First-principles data

LDA run on In2GaTe3 [I4/mmm], (110) surface, 12.1 Å film finished: work function = 4.75 eV
r²SCAN run on Pt4Cu5Al [P-1, #2] finished: density of states within about 0.2 eV of the Fermi level = 0.318 states/eV per atom